Computed values

Q: What does HSE06 hybrid DFT give for SrSm2BeO5 [Pmc21] (remark: 4f moments left out)?
A: The magnetic moment is 0.0 μ_B/atom.

Q: What does r2SCAN+rVV10 give for CrS [C2/c]?
A: The magnetic moment is 0.0 μ_B/atom.

Task: estimate the r2SCAN meta-GGA result for KB3C [Pnma].
Answer: magnetic moment 0.0 μ_B/atom

Q: What does r2SCAN meta-GGA give for CsCrBi2Sb [Pm]?
A: The magnetic moment is 0.0 μ_B/atom.

Task: estimate the r2SCAN+rVV10 result for Cu2PdCl4 [P4/mcc].
Answer: magnetic moment 0.0 μ_B/atom

Q: What does r2SCAN+U give for Rb2MgCrF6 [Pmc21]?
A: The magnetic moment is 0.0 μ_B/atom.

Q: What does DFT (PBE) give for chromium disulfide (CrS2) [Pnnm]?
A: The magnetic moment is 0.7 μ_B/atom.

Task: estimate the r2SCAN meta-GGA result for Ti4TcSi3 [I4/mcm].
Answer: magnetic moment 0.0 μ_B/atom